We ran r²SCAN+rVV10 on Y6MnTe2 (P-62m) and found that its number of 5p electrons per tellurium atom in filled states is 4.4 and its centre of gravity of the occupied Te 5p states with respect to the Fermi energy is -4.50 eV.